Calculated properties

PBE+D3(BJ) predicts that I replacing Se (site 1 of 3) in Mo2SSe3 [P-6m2] (5.56% I) has a theoretical HOMO-LUMO energy gap ΔE_HL of 0.000 eV.
HSE06@PBE gives the (11-20) surface of wurtzite AlP [P63mc] (9.7 Å film) an E_vac − E_VBM of 6.27 eV.